Ga2NSb (Pmc21), +2.4% uniaxial strain along [100]
functional: HISS
density of electronic states g(E) within roughly 0.2 eV on either side of the Fermi level: 0.087 states/eV per atom
strain energy E_s: 4.315 meV/atom
uniaxial stress (tension positive): 3.097 GPa

Cr2Co (Fd-3m), biaxial ε_∥ = -1%, (111) plane
functional: LDA
remark: doubtful: the average over energy may be far from the value at the Fermi level itself, and can even change the other way
density of electronic states g(E) within roughly 0.2 eV on either side of the Fermi level: 1.043 states/eV per atom

HfV2B6 (P6/mmm)
functional: PBEsol
density of electronic states g(E) within roughly 0.2 eV on either side of the Fermi level: 0.364 states/eV per atom
modulus of rigidity (Hill average): 236.1 GPa
modulus of elasticity (Hill average): 552.4 GPa
elastic stiffness constant C11: 651.5 GPa
elastic stiffness constant C12: 98.88 GPa
elastic stiffness constant C13: 144.4 GPa

PtPd2 (Cmcm)
functional: rev-vdW-DF2
density of electronic states g(E) within roughly 0.2 eV on either side of the Fermi level: 1.976 states/eV per atom

CaPtGe (Imm2), 3 GPa
functional: optPBE-vdW
density of electronic states g(E) within roughly 0.2 eV on either side of the Fermi level: 0.362 states/eV per atom

Nb5Pd (Cmmm)
functional: PBEsol
density of electronic states g(E) within roughly 0.2 eV on either side of the Fermi level: 0.846 states/eV per atom
modulus of rigidity (Hill average): 67.97 GPa
modulus of elasticity (Hill average): 182.5 GPa
Poisson's ratio from the Hill-averaged bulk and shear moduli: 0.342
isotropic aggregate V_P: 5.520 km/s
v_t (polycrystal): 2.702 km/s

MoZn3 (P4/mmm), fixed TaZn3 cell
functional: HSEsol+SOC
density of electronic states g(E) within roughly 0.2 eV on either side of the Fermi level: 0.473 states/eV per atom
⟨v_F⟩: 4.531 10⁵ m/s

CaAg2 (Imma)
functional: HSE06
density of electronic states g(E) within roughly 0.2 eV on either side of the Fermi level: 0.325 states/eV per atom

NbMo4 (R-3m)
functional: PBEsol
density of electronic states g(E) within roughly 0.2 eV on either side of the Fermi level: 0.509 states/eV per atom
modulus of rigidity (Hill average): 116.7 GPa
modulus of elasticity (Hill average): 304.7 GPa
elastic stiffness constant C11: 407.9 GPa
elastic stiffness constant C12: 177.6 GPa
elastic stiffness constant C13: 197.3 GPa

ZrHf2TaN4 (P2/m)
functional: optB88-vdW
density of electronic states g(E) within roughly 0.2 eV on either side of the Fermi level: 0.355 states/eV per atom

ordered TaW0.5Mo0.5C2 (P3m1)
functional: WC
density of electronic states g(E) within roughly 0.2 eV on either side of the Fermi level: 0.630 states/eV per atom

BaLu2Se3 (P-3m1)
functional: OFR2
density of electronic states g(E) within roughly 0.2 eV on either side of the Fermi level: 0.416 states/eV per atom

Sc2IrCo (Fm-3m)
functional: vdW-DF-cx
density of electronic states g(E) within roughly 0.2 eV on either side of the Fermi level: 0.372 states/eV per atom
⟨v_F⟩: 4.424 10⁵ m/s
spin polarisation in the vicinity of the Fermi level: 31.78 %
largest on-site spin moment: 0.345 μ_B

ZrRh2Zn (Fm-3m)
functional: PBEsol
density of electronic states g(E) within roughly 0.2 eV on either side of the Fermi level: 0.228 states/eV per atom
⟨v_F⟩: 4.753 10⁵ m/s
ħω_p (directional average): 3.094 eV
bulk resistivity × MFP, directional mean: 29.36 10⁻¹⁶ Ω m²

VCuPd2 (I-4m2)
functional: r²SCAN
density of electronic states g(E) within roughly 0.2 eV on either side of the Fermi level: 0.614 states/eV per atom
⟨v_F⟩: 3.783 10⁵ m/s
spin polarisation in the vicinity of the Fermi level: 58.48 %
largest on-site spin moment: 1.646 μ_B

ZrMoSe3Te (P3m1), (0001) plane strained biaxially by +1%, remaining dimensions unchanged
functional: LDA
density of electronic states g(E) within roughly 0.2 eV on either side of the Fermi level: 0.389 states/eV per atom
strain energy E_s: 1.458 meV/atom
mean in-plane normal stress in the tension-positive convention: 1.292 GPa

PbSi8C (R3m)
functional: PBEsol
density of electronic states g(E) within roughly 0.2 eV on either side of the Fermi level: 0.208 states/eV per atom

Ca2IrGaN (P4/mmm)
functional: LDA
density of electronic states g(E) within roughly 0.2 eV on either side of the Fermi level: 0.492 states/eV per atom

AuAg (Fd-3m)
functional: HSE12
remark: doubtful
density of electronic states g(E) within roughly 0.2 eV on either side of the Fermi level: 0.248 states/eV per atom

TiRuCoP2 (I-4m2)
functional: HISS+SOC
density of electronic states g(E) within roughly 0.2 eV on either side of the Fermi level: 0.262 states/eV per atom

Ta2Pd (I4/mmm)
functional: revTPSS
density of electronic states g(E) within roughly 0.2 eV on either side of the Fermi level: 0.895 states/eV per atom
⟨v_F⟩: 3.898 10⁵ m/s

NiMoO3 (R-3), biaxial ε_∥ = -1%, (0001) plane
functional: PBEsol
density of electronic states g(E) within roughly 0.2 eV on either side of the Fermi level: 0.348 states/eV per atom
spin polarisation in the vicinity of the Fermi level: 35.39 %
largest on-site spin moment: 1.084 μ_B
strain energy E_s: 1.908 meV/atom
mean in-plane normal stress in the tension-positive convention: -3.178 GPa

ZrNb3C2N2 (P4/mmm)
functional: r2SCAN+SOC
density of electronic states g(E) within roughly 0.2 eV on either side of the Fermi level: 0.376 states/eV per atom

TaNi6Cd (P4/mmm)
functional: PBEsol
density of electronic states g(E) within roughly 0.2 eV on either side of the Fermi level: 0.881 states/eV per atom
modulus of rigidity (Hill average): 88.89 GPa
modulus of elasticity (Hill average): 232.9 GPa
elastic stiffness constant C11: 281.6 GPa
elastic stiffness constant C12: 170.8 GPa
elastic stiffness constant C13: 166.3 GPa

NbAu2 (P6/mmm), 12 GPa
functional: WC
density of electronic states g(E) within roughly 0.2 eV on either side of the Fermi level: 0.302 states/eV per atom
⟨v_F⟩: 6.429 10⁵ m/s

In2Te (Cmcm), biaxial ε_∥ = -1%, (100) plane
functional: PBEsol
density of electronic states g(E) within roughly 0.2 eV on either side of the Fermi level: 0.387 states/eV per atom
strain energy E_s: 1.106 meV/atom
mean in-plane normal stress in the tension-positive convention: -0.526 GPa

RuSi2 (I4/mcm), fixed CoSi2 cell
functional: PBEsol
density of electronic states g(E) within roughly 0.2 eV on either side of the Fermi level: 0.582 states/eV per atom

β-gold monoselenide, uniaxial strain ∥ [001]: +1.5%, transverse dimensions constant
functional: rev-vdW-DF2
density of electronic states g(E) within roughly 0.2 eV on either side of the Fermi level: 0.082 states/eV per atom

Fe6SbSi (P4/mmm)
functional: PBEsol+SOC
density of electronic states g(E) within roughly 0.2 eV on either side of the Fermi level: 0.754 states/eV per atom
largest on-site spin moment: 2.638 μ_B
magnitude of the largest atomic orbital magnetic moment: 0.061 μ_B

Y2Pt2Cu (Immm)
functional: HSE06
remark: doubtful: the average over energy may be far from the value at the Fermi level itself, and can even change the other way
density of electronic states g(E) within roughly 0.2 eV on either side of the Fermi level: 0.393 states/eV per atom

niobium disilicide (Cmcm)
functional: rev-vdW-DF2
density of electronic states g(E) within roughly 0.2 eV on either side of the Fermi level: 0.414 states/eV per atom

ZrIrZnIn (F-43m), uniaxial strain ∥ [110]: +2%, transverse dimensions constant
functional: LAK
density of electronic states g(E) within roughly 0.2 eV on either side of the Fermi level: 0.116 states/eV per atom